First-principles data

Task: estimate the PET-OMat-S+D3(BJ) (machine-learned potential) result for monoclinic ordered Mg₀.₅Cd₀.₅Cl₂ [P2/m, No. 10].
Answer: V/N 23.7 Å³/atom

Task: estimate the PBE+D3(BJ) result for trigonal Au₅CuSn₆ [P-3m1, No. 164].
Answer: mean density of states in a window of roughly ±0.4 eV centred on EF 0.324 states/eV per atom